DFT results

D019 GaMn₃ by r2SCAN → transverse speed of sound in a polycrystal 3.025 km/s, elastic Debye temperature 404.1 K